Task: estimate the PBE+D3(BJ) result for tetragonal LaOBiSe₂ (P4/nmm).
Answer: enthalpy of formation -1.78 eV/atom

Task: estimate the MACE-MPA-0+D3(BJ) (machine-learned potential) result for tetragonal Ga₂AlAs₃ (P4̄m2) (44% unlike-species pairs, P4̄m2 ordering).
Answer: enthalpy of formation -0.36 eV/atom

Q: What does GGA-PBE give for Ba3CaBr8 (Pm-3m)?
A: The enthalpy of formation is -2.27 eV/atom.

Task: estimate the GGA-PBE result for Sr2TiPbO6 (Fm-3m).
Answer: enthalpy of formation -2.34 eV/atom

Task: estimate the PET-OMat-S (machine-learned potential) result for Ti2Ni2AlP (R3m).
Answer: enthalpy of formation -0.67 eV/atom

Q: What does GGA-PBEsol give for CoNiGeS4 (Cm)?
A: The enthalpy of formation is -0.40 eV/atom.

Task: estimate the PET-MAD-S 1.6 (machine-learned potential) result for rhombohedral Nb₃N₂ (R3̄m).
Answer: enthalpy of formation -1.01 eV/atom

Task: estimate the GGA-PBEsol result for tetragonal In₂GaBAs₄ (I4̄).
Answer: enthalpy of formation -0.10 eV/atom

Q: What does r²SCAN give for trigonal FeCoMn (P3m1) (remark: doubtful: it includes the strain energy of another functional's geometry)?
A: The enthalpy of formation is 0.38 eV/atom.

Task: estimate the GGA-PBE result for Ba2CoVO6 (Pmm2) (remark: doubtful: it includes the strain energy of another functional's geometry).
Answer: enthalpy of formation -2.34 eV/atom

Task: estimate the GGA-PBE result for orthorhombic GaAl₂P₃ (Cmc2₁) (44% unlike-species pairs, Cmc21 ordering).
Answer: enthalpy of formation -0.55 eV/atom

Q: What does r2SCAN+SOC give for cubic ThSi (Pm3̄m)?
A: The enthalpy of formation is -0.37 eV/atom.
In experiments on ThSi (Pnma), the formation enthalpy is -126 kJ/mol, or -0.653 eV/atom (298 K).

Q: What does PBE+D3(BJ) give for hexagonal ordered ReS₁.₅Se₀.₅ (P6̄m2)?
A: The enthalpy of formation is -0.31 eV/atom.

Task: estimate the PET-OMat-S (machine-learned potential) result for Pb8SnSiGe2 (I4/mmm).
Answer: enthalpy of formation 0.17 eV/atom

Q: What does GGA-PBEsol give for hexagonal ZrMoN₂ (P6̄)?
A: The enthalpy of formation is -1.11 eV/atom.

Q: What does rSCAN give for monoclinic ordered Ta₀.₅Nb₀.₅B (Cc) (remark: doubtful: it includes the strain energy of another functional's geometry)?
A: The enthalpy of formation is -0.87 eV/atom.